Simulation summary

## α-cristobalite SiO2(101) with 4.9 single silanols per nm², Al atom (in AlClHO; bonded to O and Cl, and to 2 O of the surface) of the adsorbed product of the step O-AlCl2* + H2O → O-AlCl(OH)* + HCl (earlier: AlCl3 monomer binds at O-H and loses Cl as HCl), coverage 0.61 per nm²
r²SCAN+rVV10 results
remark: the product may have lower forms
bond length Al-O: 1.72 Å
bond length Al-Cl: 2.12 Å
shortest bond length Al-O (to the surface): 1.71 Å
longest bond length Al-O (to the surface): 1.92 Å
height above the adsorbate-free surface's top heavy atom: 0.8 Å

## amorphous InGaZnO4 (a-InGaZnO4), O atom (neighbours Ga at 1.91 Å (which has 4 O), Ga at 1.96 Å (5 O), Ga at 1.97 Å (3 O), In at 2.47 Å (6 O); 3.25 Å from the defect) at an O vacancy (charge 0; the missing O was bonded to 1 Ga and 3 Zn; nearest metals Ga at 1.5 Å, Zn at 1.5 Å, Zn at 2.6 Å, Zn at 2.7 Å and Ga at 3.6 Å)
HSE06 on r²SCAN geometries results
remark: such values missed their lab check; a learned potential made the glass
quadrupole coupling C_Q of ¹⁷O: -2.72 MHz
field-gradient asymmetry η: 0.86